Simulation summary

Pd6Ge2Si (P-6) by RPBE (remark: doubtful: it includes the strain energy of another functional's geometry) -> ΔEf -0.5 eV/atom
MgZnSe2 (P3m1) by PET-OMat-S (machine-learned potential) -> ΔEf -1.0 eV/atom
HfPtTe4 (P2/m) by r2SCAN+rVV10 (remark: doubtful: it includes the strain energy of another functional's geometry) -> ΔEf -0.6 eV/atom
TiV2NbO8 (Pmmm) by DFT-PBE -> ΔEf -2.6 eV/atom